## Pb4SnTe5 (lead tin telluride) (#71)
HSE results
calculated energy gap: 0.89 eV
experiment: Pb0.8Sn0.2Te (alloy, Fm-3m): band gap 0.21 eV (300 K, p-type, electrolyte contact, near-surface region, capacitance-voltage extrapolation)

## Y3AuCu2 intermetallic (#123)
r2SCAN+D3(BJ)+SOC results
N(E) within ~0.2 eV of EF: 0.546 states/eV per atom

## Ba2CaTaS6 (barium calcium tantalum sulfide) (#12)
r²SCAN results
enthalpy of formation: -1.81 eV per atom

## BaMoF6 (barium molybdenum fluoride) (#166)
MACE-MPA-0 (machine-learned potential) results
atomic volume: 16.2 Å3/atom

## L12 Pt3In (#221), ε_biax = +0.8% in the (111) plane
PET-OMAD-S (machine-learned potential) results
remark: without LO-TO splitting
top zone-centre optical mode: 183 cm-1

## La4NiAl3 intermetallic (#25)
HSE results
calculated energy gap: 0.00 eV

## Au4Ag3 (I4/mmm)
EAM (force field) results
remark: without LO-TO splitting
top zone-centre optical mode: 152 cm-1

## Fe3Al (Fm-3m), +3.6% biaxial strain in the (111) plane, other dimensions held
r²SCAN results
remark: without LO-TO splitting
top zone-centre optical mode: 338 cm-1

## NbMoSi2 (niobium molybdenum silicide) (#156)
mBEEF results
N(E) within ~0.2 eV of EF: 0.473 states/eV per atom

## PtCu5 intermetallic (#189)
PET-OMat-S (machine-learned potential) results
arithmetic mean of the Voigt and Reuss shear moduli: 46.43 GPa
Young's modulus (Voigt–Reuss–Hill average): 126.8 GPa
c11: 226.8 GPa
c12: 140.7 GPa
c13: 104.7 GPa
c33: 254.7 GPa

## AgRhS2 (silver rhodium sulfide) (#166)
TASK results
reciprocal of the direction-averaged inverse hole effective mass: 0.819 m_0

## ordered Rb2PdAs1.5P0.5 (#6)
GGA-PBEsol results
aggregate shear-wave velocity VS: 1.580 km/s
θD from elastic constants: 169.7 K